[DFT-r2SCAN] Hf6Co5Ni (Immm): closest Hf–Co contact distance = 2.73 angstrom, closest Hf–Ni contact distance = 2.74 angstrom
[r2SCAN+rVV10] ErOCl (R-3m): closest Er–O contact distance = 2.23 angstrom, closest Er–Cl contact distance = 2.75 angstrom
[r2SCAN+rVV10] KRuP (P4/nmm): closest Ru–P contact distance = 2.31 angstrom, closest K–P contact distance = 3.32 angstrom
[DFT-r2SCAN] Ru2CuZn (P4mm): closest Cu–Zn contact distance = 2.51 angstrom, shortest Ru–Ru bond length = 2.55 angstrom
[DFT-r2SCAN] LiCaAlSi2 (I-4m2): shortest Si–Si bond length = 2.36 angstrom, closest Al–Si contact distance = 2.56 angstrom, closest Li–Si contact distance = 2.56 angstrom, closest Ca–Si contact distance = 3.19 angstrom
[r2SCAN+U+rVV10] CsCaFe2Cl8 (C2/m): closest Fe–Cl contact distance = 2.22 angstrom, closest Ca–Cl contact distance = 2.70 angstrom, closest Cs–Cl contact distance = 3.46 angstrom
[DFT-r2SCAN] Co2ZnIn (Pmmm): closest Co–Zn contact distance = 2.58 angstrom, closest Co–In contact distance = 2.73 angstrom
[r2SCAN+U] BaNiCr2O8 (R-3): closest Cr–O contact distance = 1.64 angstrom, closest Ni–O contact distance = 2.04 angstrom, closest Ba–O contact distance = 2.91 angstrom